{"compound": "Pt2Se3", "space_group": "No. 166", "system": "-2% biaxial strain in the (0001) plane", "method": "r2SCAN+D3(BJ)", "density of states within about 0.2 eV of the Fermi energy [states/eV per atom]": 0.231, "E(ε) − E(0) [meV per atom]": 9.810, "avg. in-plane stress (+ = tension) [GPa]": -3.863}
{"compound": "TiCo", "space_group": "Pm-3m", "system": "-3.6% uniaxial strain along [111]", "method": "HSE", "calculated electronic band gap [eV]": 0.00, "measured": "unstrained TiCo (Pm-3m): band gap = 0 eV (a metal, no gap)"}
{"compound": "Pb5SiO8", "space_group": "No. 2", "method": "DFT-LDA", "calculated electronic band gap [eV]": 2.15}
{"compound": "Hg3Mg5S7Se", "space_group": "No. 156", "method": "r²SCAN", "CBM effective mass [mₑ]": 0.20}
{"compound": "TiAl2", "space_group": "No. 59", "system": "-1.5% biaxial strain in the (001) plane", "method": "rSCAN", "density of states within about 0.2 eV of the Fermi energy [states/eV per atom]": 0.660}
{"compound": "Zn7HgSe7Te", "space_group": "No. 156", "system": "+2% uniaxial strain along [0001], other dimensions held", "method": "Stillinger-Weber (force field)", "E(ε) − E(0) [meV per atom]": 2.961, "applied uniaxial stress (σ > 0 for tension) [GPa]": 1.990}
{"compound": "Pt6CoSi7", "space_group": "P4/mmm", "method": "BEEF-vdW", "density of states within about 0.4 eV of the Fermi energy [states/eV per atom]": 0.447}
{"compound": "Li2YScTe4", "space_group": "No. 10", "method": "DFT-LDA", "bulk modulus B [GPa]": 43}
{"compound": "LaAu4Al3", "space_group": "No. 123", "method": "GGA-PBEsol", "remark": "without LO-TO splitting", "highest phonon wavenumber at q = 0 (without LO–TO splitting) [cm⁻¹]": 353}
{"compound": "Hf2WCo3AlGe2", "space_group": "Pm", "method": "GGA-PBEsol", "crystallographic density Dx [g/cc]": 11.57, "average nearest-neighbour interatomic distance [Å]": 2.479, "length of lattice vector a [Å]": 6.156, "lattice parameter b [Å]": 3.789, "c [Å]": 6.170, "interaxial angle β in the conventional cell [degrees]": 117.5}
{"compound": "Ti2Fe2Rh2SiAl", "space_group": "P-4m2", "method": "HSE03", "density of states within about 0.2 eV of the Fermi energy [states/eV per atom]": 0.189, "spin polarisation in the vicinity of the Fermi level [%]": 99.73, "maximum site-projected spin moment [μB]": 1.178}
{"compound": "InBi2Se4", "space_group": "Pbam", "method": "GGA-PBEsol", "density of states within about 0.4 eV of the Fermi energy [states/eV per atom]": 0.309}
{"compound": "FeI4", "space_group": "No. 121", "method": "HSE06+D3(BJ)", "remark": "doubtful: it relaxed to a cell whose proportions differ from the given one's by over 8%", "net magnetization [μB per atom]": 0.80}
{"compound": "WSeTe", "space_group": "No. 12", "system": "C2/m order with 65% unlike pairs", "method": "r2SCAN+D3(BJ)", "length of lattice vector a [Å]": 28.13, "lattice parameter b [Å]": 3.413, "c [Å]": 5.891, "crystallographic density Dx [g/cc]": 9.307, "average nearest-neighbour interatomic distance [Å]": 2.592, "interaxial angle β in the conventional cell [degrees]": 99.88}
{"compound": "Rb3NaAu2Bi2", "space_group": "Pm", "method": "PBEsol+D3(BJ)", "harmonic mean of the directional hole effective masses [mₑ]": 1.179}
{"compound": "C3H5NS2", "space_group": "P-1", "system": "at 4.5 GPa", "method": "r²SCAN", "CBM effective mass [mₑ]": 1.93}